First-principles data

full-Heusler LuPd₂Sn by r2SCAN -> ΔE_f -0.89 eV/atom
BaHg2Sb2 in I4/mmm by PBEsol -> ΔE_f -0.41 eV/atom
cubic BiPdS in P2₁3 by r2SCAN -> ΔE_f -0.40 eV/atom
orthorhombic V₂ZnB₂ in Cmmm by r2SCAN -> ΔE_f -0.55 eV/atom